DFT results

Sb₂Ga₂O₄SeS in I4mm, No. 107 was studied in GAM, where its electron effective mass m* equals 0.40 m_0.

ZnHg2Te3 in Cmc21 was studied in PBEsol+D3 (remark: doubtful: the gap is so narrow that the bands may be inverted), where its electron effective mass m* equals 0.02 m_0.

AuAsO₄ in I4̄, No. 82 was studied in PBEsol+D3(BJ), where its electron effective mass m* equals 2.26 m_0.

Within optPBE-vdW, MgBeHg₄S₆ in Cm, No. 8 is found to have an electron effective mass m* of 0.11 m_0.